DFT results

LaPd$_6$Sb$_3$ in P1 was studied in r2SCAN meta-GGA, where its resistivity times mean free path along worst axis equals 30.4 ×10⁻¹⁶ Ω m².
Within r2SCAN meta-GGA, NiIr$_2$Zn$_4$ in I4/mmm is found to have a resistivity times mean free path along worst axis of 30.3 ×10⁻¹⁶ Ω m².
Within r2SCAN meta-GGA, Hf$_2$Ga$_2$Al in C2/m is found to have a resistivity times mean free path along worst axis of 30.0 ×10⁻¹⁶ Ω m².
Within r2SCAN meta-GGA, CaCu6Au6 in Immm is found to have a resistivity times mean free path along worst axis of 14.4 ×10⁻¹⁶ Ω m².
Within r2SCAN meta-GGA, Sr$_3$Ag$_4$Au$_4$ in Immm is found to have a resistivity times mean free path along worst axis of 34.8 ×10⁻¹⁶ Ω m².
Zn$_2$Ga$_8$Al in C2/m was studied in r2SCAN meta-GGA, where its resistivity times mean free path along worst axis equals 17.4 ×10⁻¹⁶ Ω m².
Within r2SCAN meta-GGA, Y$_2$Au$_4$Al$_3$ in Cmce is found to have a resistivity times mean free path along worst axis of 47.1 ×10⁻¹⁶ Ω m².
Na$_2$Ni$_2$TiS$_4$ in C2/m was studied in r2SCAN meta-GGA, where its resistivity times mean free path along worst axis equals 146 ×10⁻¹⁶ Ω m² and its spin polarisation of current equals -30 %.
Within r2SCAN meta-GGA, AgAuIn$_2$ in Amm2 is found to have a resistivity times mean free path along worst axis of 12.3 ×10⁻¹⁶ Ω m².
Within r2SCAN meta-GGA, CaLaNiZn in Amm2 is found to have a resistivity times mean free path along worst axis of 24.5 ×10⁻¹⁶ Ω m².
La$_{15}$Mg$_4$Al in P4/mmm was studied in r2SCAN meta-GGA, where its resistivity times mean free path along worst axis equals 29.1 ×10⁻¹⁶ Ω m².
Within r2SCAN+rVV10, CrTeSe$_4$ in P2/m is found to have a resistivity times mean free path along worst axis of 86.9 ×10⁻¹⁶ Ω m² and a spin polarisation of current of 19 %.